InZn2AgSe4 (Pc, No. 7)
functional: AMSET (on r2SCAN's bands)
mobility of electrons in the cell: 607.7 cm²/(V s)
mobility of holes in the cell: 30.8 cm²/(V s)